compound, symmetry, case, functional, result
VGa3O7, "C2, #5", (110) surface, DFT (r2SCAN), surface energy σ 0.97 J m⁻²
PbMgCa, "Pnma, #62", -, DFT (r2SCAN), mean atomic volume 27.6 Å³/atom
Hf5Ti12Pd6Cu2, I4/mmm, -, DFT-PBEsol, mean atomic volume 16.4 Å³/atom
Hf2O3Se, P21/m, -, r2SCAN+rVV10, mean atomic volume 17.7 Å³/atom
Mo3CaP, "P-3m1, #164", -, DFT (r2SCAN), ρ_calc 6.28 g/cm³; decomposition energy (negative if stable) 54 meV per atom; cohesion energy 4.96 eV atom⁻¹; electronic DOS g(EF) 0.32 per eV per atom
ZrLuO3F, "R-3m, #166", -, DFT (r2SCAN), ρ_calc 7.90 g/cm³; cohesion energy 7.13 eV atom⁻¹
Fr4RbAu5, I4/m, -, DFT (r2SCAN), ΔEf -0.26 eV atom⁻¹
GaLa2P, "Cmcm, #63", -, r2SCANh, ρ_calc 5.48 g/cm³; decomposition energy (negative if stable) 13 meV per atom